DFT results

amorphous SiO$_2$ surface with OH at an areal density of 4.1 nm⁻², surface O atom (bonded to Si, and to Si of the adsorbate; 0.3 Å below the adsorbate-free surface's top heavy atom; one of 2 alike) beside the adsorbed product of the step O-H* + O-SiHCl2* → (O)2SiHCl* + HCl (earlier: SiHCl3 binds at O-H and loses Cl as HCl), adsorbed at an areal density of 0.69/nm²; HSE06 ΔSCF on r2SCAN+rVV10 geometries (remark: its lab check passed, but had no case like this; one small patch, and a learned potential made the glass; the surface is metastable, as it has a lower form; the product may have lower forms); O 1s binding energy (referenced to the vacuum level of the adsorbate-free surface, calibrated to one measured line) 538.38 eV; binding energy offset of the oxygen 1s photoemission peak from the substrate's own peak 0.21 eV
hydroxylated α-Al$_2$O$_3$(0001) slab carrying 15.3 bridging OH groups per square nanometer of surface, O atom (in H2HfO2; bonded to H and Hf; one of 2 alike) of the adsorbed product of the step O-H* + O-Hf(OH)3* → (O)2Hf(OH)2* + H2O (earlier: HfCl4 binds at O-H and loses Cl as HCl, then H2O replaces the grafted group's Cl with OH, releasing HCl (three times)), adsorbed at an areal density of 0.73/nm²; r2SCAN ΔSCF on r2SCAN+rVV10 geometries (remark: its lab check passed, but had no case like this; the product may have lower forms); O 1s binding energy (referenced to the vacuum level of the adsorbate-free surface, calibrated to one measured line) 535.42 eV; binding energy offset of the oxygen 1s photoemission peak from the substrate's own peak 1.18 eV; O 1s CLS in the initial-state approximation, relative to the substrate peak 0.45 eV; final-state component of the O 1s CLS (referenced to the substrate line) 0.73 eV